DFT results

[optB88-vdW] rock-salt ytterbium(II) telluride: bulk modulus B = 41 GPa; vs measured: bulk modulus 46 GPa